Computed values

r2SCAN meta-GGA run on monoclinic YCu2O4 (space group #15), (111) face finished: ionization potential = 4.79 eV
r2SCAN meta-GGA run on rhombohedral GaAl4Sb5 (space group #160), (11-20) face finished: ionization potential = 5.01 eV
r2SCAN meta-GGA run on orthorhombic tin tungstate, (010) face finished: ionization potential = 5.27 eV
r2SCAN meta-GGA run on roquesite (copper indium sulfide), (110) face finished: ionization potential = 5.19 eV; vs experiment: CuInS2 (I-42d): ionisation energy = 5.05 eV
r2SCAN meta-GGA run on orthorhombic Cu2CdGeSeS3 (space group #31), (010) face finished: ionization potential = 5.20 eV
r2SCAN meta-GGA run on orthorhombic Mg3Mo2O9 (space group #62), (101) face finished: ionization potential = 6.38 eV
r2SCAN+rVV10 run on HfGe2F8 (space group C2/m), (001) surface finished: ionization potential = 7.36 eV
r2SCAN+rVV10 run on monoclinic Sb2N5F11 (space group #15), (20-1) face finished: ionization potential = 9.96 eV
r2SCAN meta-GGA run on monoclinic ZrSnF6 (space group #13), (010) face finished: ionization potential = 6.54 eV
r2SCAN+rVV10 run on tetragonal MgHgCd2Te4 (space group #121), (102) face finished: ionization potential = 5.55 eV
r2SCAN meta-GGA run on orthorhombic zinc germanium nitride (space group #33), (100) face finished: ionization potential = 5.62 eV
r2SCAN meta-GGA run on orthorhombic cesium zirconate (space group #63), (110) face finished: ionization potential = 3.28 eV
r2SCAN meta-GGA run on hexagonal RbZnP (space group #194), (11-24) face finished: ionization potential = 3.25 eV
r2SCAN+rVV10 run on monoclinic MgScAlO4 (space group #10), (001) face finished: ionization potential = 6.94 eV
r2SCAN meta-GGA run on trigonal SrZn2As2 (space group #164), (10-11) face finished: ionization potential = 3.78 eV
r2SCAN meta-GGA run on Ba2CuWO6 (space group I4/mmm), (112) surface finished: ionization potential = 5.54 eV